formula; symmetry; system; theory; remark; result
surface step Ni(CH2CHCH2)(ads) → Ni(ads) + CH2CHCH2(ads) on Ni2Al3(10-11) with Al termination; -; -; rev-vdW-DF2; this method puts whole depositions too far uphill; reaction energy with each species adsorbed separately 0.06 eV
hydroxylated monoclinic ZrO2(-111) with 2.3 terminal OH, 2.3 bridging OH and 2.3 H2O per nm²; -; etch step *Zr + *OH + HF(g) + NH3(g) → *Zr-F + H2O(g) + NH3(g) (HF turning OH into H2O, with NH3 as the proton's relay), 1.33 nm² cell; rev-vdW-DF2//r2SCAN+rVV10; "not checked against measurements; the product is barely a minimum"; reaction energy ΔEr (free reactants to adsorbed products, desorption excluded) -1.92 eV
an O vacancy with added F near the interface of amorphous Al2O3 on β-Ga2O3(-201); -; 0.7 Å into the amorphous Al2O3 from interface 2; r2SCAN meta-GGA; "one site in one model; not checked against measurements"; "binding energy of F relative to a free F atom (positive if bound), charge state +1 before and after binding 6.53 eV; binding energy (positive if bound) relative to a free F atom (Fermi level at the CBM of β-Ga2O3) 6.34 eV"
Sn on the Ti sublattice at the (011) twin in C54 TiSi2; -; 0.88 solute atoms per nm², with a the shortest axis and c the longest; r2SCAN meta-GGA; not checked against measurements; E_seg at the most stable site vs. the same site type in bulk TiSi2 (negative if bound) -0.84 eV
AlN; -; (Zn_Al + Zn_Al) complex, in its lowest form at each charge; HSE06 hybrid DFT; not checked against measurements; "formation energy relative to the unstrained crystal at -1.5% hydrostatic volume strain, defect charge 0 164 meV; formation energy relative to the unstrained crystal at +1.5% hydrostatic volume strain, defect charge 0 -168 meV; E_form(ε_biax = -2%) − E_form(ε_biax = 0), (001) plane, q = 0 481 meV; E_form(ε_biax = +2%) − E_form(ε_biax = 0), (001) plane, q = 0 -523 meV; change in defect formation energy at -1% strain under uniaxial stress along [100] for charge state 0, most favorable orientation 88 meV; change in defect formation energy at +1% strain under uniaxial stress along [100] for charge state 0, most favorable orientation -101 meV"
alpha-Al2O3; R-3c; Be_Al, charge +1, spin 1, about C1 symmetry, nucleus: Al with 6 O at 1.82 to 1.98 Å, 1.89 Å from the atom with the most spin; PBEsol on HSE06 geometries; -; "²⁷Al CQ -2.14 MHz; spin density integrated over the atom's Voronoi cell -0.004 electrons"
reaction Rh(Me-amd)(CO)2* + H* → Rh(CO)2* + HMe-amd* on Rh(111) precovered with 10.2 H per nm²; -; 1.57 nm² cell, HMe-amd: N,N'-dimethylacetamidine, Me-amd: N,N'-dimethylacetamidinate; harmonic transition-state theory on optB88-vdW//rev-vdW-DF2; "the same calculation in rev-vdW-DF2 missed its lab check on clean surfaces' barriers; a ligand is bound by another atom than usual; the barrier may be far too high, as the path may not begin at the reactant's lowest pose; DFT didn't follow the whole path; may be too fast, as any rise to the separated fragments isn't counted"; "log10 of the forward rate constant in site⁻¹ s⁻¹ at 200 °C and unit coverages 3.6; log10 of the forward rate constant in site⁻¹ s⁻¹ at 300 °C and unit coverages 5.4; log10 of the forward rate constant in site⁻¹ s⁻¹ at 400 °C and unit coverages 6.7"
W(111)/w-Al0.86B0.14N(0001)/W(111) capacitor in short circuit; -; 8 cation planes thick, ordered alloy with zigzag chains of the rarer cation, bcc W strained to fit the film, abrupt single-domain model, planes counted from the interface that the polarization points away from; r2SCAN+rVV10; not checked against measurements; "cation ⟨q_Bader⟩ in cation layer 7 2.36 e; cation ⟨q_Bader⟩ in cation layer 8 2.11 e"
β-Ga2O3; C2/m; (F_O + Zn_Ga) complex, charge 0, on the O site with 3 Ga at 1.84 to 1.94 Å and the Ga site with 4 O at 1.84 to 1.87 Å; r2SCAN meta-GGA; such values missed their lab check, which had only other elements; "initial-state Ga 2p core-level binding-energy shift relative to the perfect crystal, averaged over 2 atoms 2.8 Å from the defect center 0.38 eV; initial-state Ga 2p core-level binding-energy shift relative to the perfect crystal, averaged over 2 atoms 3.1 Å from the defect center -0.19 eV"
antipolar orthorhombic (Pbca) ZrO2 with Ce on 12.5% of the cation sites; -; clamped to the polar phase's (111) plane at +2% biaxial strain, in its own lowest orientation, one quasi-random Zr28Ce4O64 cell; r2SCAN+rVV10; -; "ECN(Ce) 6.8; mean bond distance of Ce to its bonded neighbours 2.286 Å; ECN(Zr) 6.8; mean bond distance of Zr to its bonded neighbours 2.169 Å; ECN(O) 3.4; mean bond distance of O to its bonded neighbours 2.178 Å"
H2 adsorbate on RuSi(110) in the CsCl structure, terminated by both Ru and Si, carrying 6.2 preadsorbed P per nm²; -; 0.97 nm² cell; r2SCAN+rVV10//rev-vdW-DF2; "the same calculation in rev-vdW-DF2 missed its lab check on clean surfaces; it binds differently on the clean surface"; adsorption energy penalty vs. the clean surface (positive = weaker binding) 0.40 eV
zinc-blende ZnSe; F-43m; Na migration by the interstitial mechanism, path: the lowest for long-range travel, charge +1; DFT (PBEsol); not checked against measurements; "lowest principal value of the elastic dipole difference, saddle point minus orientation-averaged ground state (positive = expansive) -2.0 eV; ΔP2 (ΔP1 ≤ ΔP2 ≤ ΔP3), principal values of the saddle-point elastic dipole minus the orientation-averaged ground-state dipole, positive = expansive 4.6 eV; max. principal value of the migration dipole tensor, transition state minus orientational average of the ground state (> 0 for expansion) 4.6 eV"
m-HfO2; -; (Sn_Hf + Ta_Hf) complex, charge 0, spin 1/2, about C1 symmetry, nucleus: O with 3 Hf at 2.14 to 2.21 Å and 1 Sn at 2.21 Å, 2.21 Å from the atom with the most spin; r2SCAN on HSE06 geometries; "this charge is never the stable one; in a test radical the isotropic part was over 25% off the all-electron value"; "¹⁷O isotropic hyperfine coupling constant -79.9 MHz; ¹⁷O anisotropic HFCC A_aniso (A∥ = A_iso + 2A_aniso) -10.0 MHz"
W; Pm-3n; Pt_W, the lowest of the inequivalent sites; r2SCAN meta-GGA; not checked against measurements; solution energy of Pt relative to bulk Pt -0.28 eV
one He atom on free-standing monolayer 1H-MoS2 with a vacancy of one Mo and three of its S neighbours (cut from the upper face); -; -; transition-state theory on RPBE-D3(0) on r2SCAN+rVV10 geometries; "not checked against measurements; the defect has reconstructed, with an atom moved to another site; rough, by a factor of ten or more; no tunnelling"; "log10 of the permeation rate per pore in s⁻¹ from the gas at 1 bar and 25 °C -28.0; log10 of the permeation rate per pore in s⁻¹ from the gas at 1 bar and 400 °C -8.6"
a Si dangling bond (backed by three C) near the interface of SiO2 on 4H-SiC(11-20); -; 0.8 Å into the 4H-SiC from interface 1, total charge 0, reaction: Si-H + H2O → Si-OH + H2; RPBE; "one path at one site in one model; more than one step, with one saddle converged; not checked against measurements"; transition-state energy relative to the isolated neutral passivated site and gas-phase H2O 2.06 eV
amorphous In-Ga-Zn-O (In:Ga:Zn = 2:1:2); -; "O atom (bonded to 4 Zn; 3.77 Å from the defect) at interstitial H (charge -1; as H on metal; nearest metals Zn at 1.6 Å, In at 1.9 Å, Ga at 3.4 Å, Zn at 3.5 Å and Zn at 3.5 Å)"; r2SCAN meta-GGA; "not checked against measurements; a learned potential made the glass; usually not the lowest form at this charge; without the cell's charged background, about 0.2 eV higher per unit of positive charge; with the core hole its sign may differ"; "ΔEB(O 1s, initial state) with respect to the pristine-film O average 0.30 eV; initial-state O 1s core-level binding energy shift relative to the same atom in the defect-free structure 0.02 eV"
a-SiO2 surface at a coverage of 4.1 OH/nm²; -; "band of the O-C stretch of CH3 bonded to O (mixed with the Si-O stretch of O bonded to C and Si; the higher in wavenumber of 2 such; one mode per cell) at the reacting site after the step O-H* + SiPh(OMe)3 → O-SiPh(OMe)2* + MeOH, 1.5 nm² cell"; rev-vdW-DF2; "such values missed their lab check in r2SCAN+rVV10; one small patch, and a learned potential made the glass; the product may have lower forms"; harmonic vibrational frequency 1077 cm-1
Br adsorbed on clean Ag(111), coverage 3.5 nm⁻²; -; 0.86 nm² cell; r2SCAN+rVV10; from a provisional projection; "mean ICOHP per Br–Ag bond for Br adsorbed in an fcc hollow and coordinated to 3 Ag -0.92 eV; mean ICOBI per Br–Ag bond for Br adsorbed in an fcc hollow and coordinated to 3 Ag 0.16"
ordered GeSe0.25S0.75; P-1; In_Ge, an ordered alloy, on the 2i site with 3 S neighbours at a mean 2.44 Å; r2SCAN+rVV10 with HSE06 band edges; "a further charge may be stable; this method missed its lab check"; "maximum stable charge state 0.00 e; lowest stable defect charge state -1 e"
wurtzite BeO; P63mc; Pd_i; G0W0@r2SCAN + r2SCAN relaxation energies; "a lower state may be missing; less sure for a partly filled d or f shell; an unsure finite-size correction; the host's gap may be too narrow; not converged with the cell's size; not checked against measurements"; "(3+/4+) level relative to the valence band maximum 1.58 eV; (2+/3+) level relative to the valence band maximum 2.27 eV; (+/2+) level relative to the valence band maximum 3.32 eV; (4-/2-) level relative to the valence band maximum 10.09 eV"
4H-SiC; P63mc; (Ti_Si + C_i) complex, 4H polytype, charge -2, on the Si site with 4 C at 1.88 to 1.89 Å and the C site with 4 Si at 1.88 to 1.90 Å, atom: C with 1 C at 1.46 Å, 2 Si at 1.73 to 1.85 Å and 1 Ti at 1.96 Å, part of the defect; r2SCAN ΔSCF; such values missed their lab check; "C 1s BE shift referenced to the mean over C sites in the pristine host -2.40 eV; C 1s BE shift due to initial-state effects, relative to the pristine bulk value averaged over C sites -2.12 eV; final-state relaxation contribution to the C 1s BE shift from the perfect-lattice C site average -0.28 eV"
ZrSi2; Cmcm; B_i, most stable site, B takes a site of Si and pushes that atom out, B next to 3 Si, host Si displaced off the lattice sites, B taken from α-rhombohedral B; r2SCAN+rVV10 on rescaled r2SCAN geometries; not checked against measurements; energy of solution ΔE_sol (ZPE not included) 2.43 eV
otherwise clean Si(001) surface in its 2×1 reconstruction under −1.5% in-plane strain; -; "reaction SiH3* → SiH2* + H* (decomposition of an adsorbed fragment; the group's H moves to a surface Si atom that is three or more bonds from its site, and its Si atom bonds to a surface Si atom that is two bonds from its site) at the two atoms of one dimer (Si-SiH3 and Si-H), 2.29 nm² cell"; rev-vdW-DF2//r2SCAN+rVV10; "not checked against measurements; a bare dimer is flat rather than buckled in some state"; "energy of the products relative to the reactants -0.33 eV; ΔE_rxn, product at the best site found -0.79 eV"